Calculated properties

Ca$_{5}$Sn$_{4}$O$_{13}$ (calcium tin oxide) in Cmc2$_{1}$ by DFT-LDA (remark: not checked against measurements) → low-frequency dielectric constant (at 0 K) 15.2
Sr$_{4}$Sn$_{3}$O$_{10}$ (strontium tin oxide) in P2$_{1}$/c by r²SCAN+rVV10 with PBEsol's Born charges and ε∞ (remark: the Ruddlesden-Popper cell can't hold tilts that may lower it) → low-frequency dielectric constant (at 0 K) 16.0